With r2SCAN+rVV10, we obtain for a free-standing rutile (P42/mnm) GeO2(110) slab with 2 cation layers (clean surface) (remark: not checked against measurements) a tensile surface stress along the 2.88 Å in-plane lattice vector (compression negative) of 4.89 N/m, an in-plane surface stress normal to the 2.88 Å lattice vector (positive = tensile) of -0.38 N/m and a shear surface stress abs(f12) (axis 1 along the 2.88 Å lattice vector) of 0.00 N/m.